Calculated properties

Calculations on the aqueous species Co(C₂H₃N₃)₂(H₂O)₄²⁺ (octahedral, quartet, ligand bound by 2 ring N, protonated at ring N ×2; ligand, in any protonation state: 1,2,4-triazole) with B3LYP-D4/C-PCM with no outer waters yield a shortest bond length from Co to the ligand's ring N of 2.093 Å, a longest bond length from Co to the ligand's ring N of 2.101 Å, a shortest bond length from Co to water of 2.136 Å and a longest bond length from Co to water of 2.188 Å.